DFT results

Q: What does DD-r²SCAN give for a Si vacancy (V_Si) in 4H-carborundum (lowest-energy configuration for each charge state) (remark: the spin is unsure; not checked against measurements)?
A: The Ω_rel at q = 0 is 3.6 Å³, the dE_f/dε for biaxial strain in the (001) plane, tension positive, q = 0 is -96 meV/%, the strain derivative of the defect formation energy for uniaxial stress along [100] (tensile strain positive), charge state 0, minimum over defect orientations is -53 meV/% and the strain derivative of the defect formation energy for uniaxial stress along [100] (tensile strain positive), charge state 0, maximum over defect orientations is -31 meV/%.

Q: What does r²SCAN give for the Ru interstitial (Ru_i) in diamond cubic elemental silicon (lowest-energy configuration for each charge state)?
A: The Ω_rel at q = 0 is 2.2 Å³, the dE_f/dε for biaxial strain in the (001) plane, tension positive, q = 0 is -17 meV/% and the strain coefficient of the formation energy for uniaxial stress along [110], tension positive, charge state q = 0 is -8 meV/%.